Computed values

Formula & Space group & Functional & Result \\
\hline
LaScPt2Zn & I-4m2 & r2SCAN meta-GGA & d$_{NN}$(Pt–Zn) 2.68 angstrom; d$_{NN}$(Sc–Pt) 2.68 angstrom; d$_{NN}$(La–Pt) 3.21 angstrom \\
VRhAu & Cmcm, no. 63 & r2SCAN meta-GGA & formation energy per atom -0.2 eV per atom \\
Mg3Pd7As4 & C2/m & r2SCAN meta-GGA & average Mg Bader charge 1.62 e; average Pd Bader charge -0.55 e; average As Bader charge -0.24 e \\
Sc$_{8}$P$_{3}$Se$_{4}$ & C2/m, no. 12 & r2SCAN meta-GGA & formation energy per atom -1.7 eV per atom \\
LaCuSi & I4$_{1}$md, no. 109 & r2SCAN meta-GGA & mean atoms-in-molecules (AIM) basin volume for La 22.4 Å³; mean atoms-in-molecules (AIM) basin volume for Cu 18.2 Å³; mean atoms-in-molecules (AIM) basin volume for Si 23.5 Å³ \\
BiHgI & C2/m, no. 12 & r2SCAN+rVV10 & electric field gradient V$_{zz}$ at Bi 41.5 ×10²¹ V/m²; bismuth electric field gradient (EFG) asymmetry parameter 0.31; Bi quadrupolar coupling constant C$_{Q}$ (absolute value) 424 MHz; frequency of the uppermost Bi NQR line 70.0 MHz; electric field gradient V$_{zz}$ at I -20.7 ×10²¹ V/m²; iodine electric field gradient (EFG) asymmetry parameter 0.25 \\
Zr$_{2}$Pd$_{4}$Pt & C2/m, no. 12 & r2SCAN meta-GGA & reflectivity at 450 nm 49 %; reflectivity at 550 nm 47 %; reflectivity at 633 nm 47 %; reflectivity at 650 nm 48 % \\
Pt$_{5}$Ge$_{2}$ & C2/c, no. 15 & r2SCAN meta-GGA & DOS(E$_{F}$) (with SOC) 0.48 per eV per atom \\
C$_{12}$H$_{23}$N$_{2}$P & Cmc2$_{1}$, no. 36 & r2SCAN+rVV10 & 2p-projected electron count per N site in the occupied bands 3.8; occupied N 2p band centre relative to the VBM -4.35 eV \\
CsKAgF$_{6}$ & C2, no. 5 & r2SCAN meta-GGA & μ_0M_s 0.057 T \\
ZnInON & Pmc21 & r2SCAN meta-GGA & single-crystal elastic constant C11 235 GPa; single-crystal elastic constant C12 121 GPa; single-crystal elastic constant C13 103 GPa; single-crystal elastic constant C22 190 GPa; single-crystal elastic constant C23 91.4 GPa; single-crystal elastic constant C33 187 GPa \\
LiTlBr4 & I-4 & r2SCAN+rVV10 & single-crystal elastic constant C11 14.5 GPa; single-crystal elastic constant C12 9.1 GPa; single-crystal elastic constant C13 10.4 GPa; single-crystal elastic constant C33 17.6 GPa; single-crystal elastic constant C44 8.6 GPa; single-crystal elastic constant C66 8.0 GPa \\
HfTiNi4Al2 & P4/mmm & r2SCAN meta-GGA & modulus of rigidity 68.0 GPa; elastic modulus (E) 181 GPa; Poisson's ratio ν 0.33; volumetric mass density 8.13 g cm⁻³; inverse volume compressibility 177 GPa; universal anisotropy factor A$_{U}$ 0.46 \\
AgGa$_{2}$Al & R3m, no. 160 & r2SCAN meta-GGA & average Ag Bader charge -0.12 e; average Ga Bader charge -0.32 e; average Al Bader charge 0.77 e \\
CrCo$_{5}$ & Amm2, no. 38 & r2SCAN meta-GGA & average volume per atom 11 A^3/atom \\
C$_{11}$H$_{7}$ClFN$_{3}$O & P$\bar{1}$, no. 2 & r2SCAN+rVV10 & 2p-projected electron count per N site in the occupied bands 3.3; occupied N 2p band centre relative to the VBM -4.47 eV; 3p-projected electron count per Cl site in the occupied bands 5.1; occupied Cl 3p band centre relative to the VBM -3.35 eV; 2p-projected electron count per F site in the occupied bands 5.2; occupied F 2p band centre relative to the VBM -5.90 eV \\